First-principles data

Task: estimate the r2SCAN result for In<sub>3</sub>Ga<sub>2</sub>Al<sub>2</sub>P<sub>7</sub> (I-4m2) (fixed In<sub>3</sub>Ga<sub>2</sub>Al<sub>2</sub>As<sub>7</sub> cell) (remark: without LO-TO splitting).
Answer: maximum zone-center phonon frequency (no LO-TO splitting) 405 cm⁻¹

Task: estimate the optB88-vdW result for RuSn<sub>2</sub> (I4/mcm).
Answer: density of states within about 0.2 eV of the Fermi energy 0.634 states/eV per atom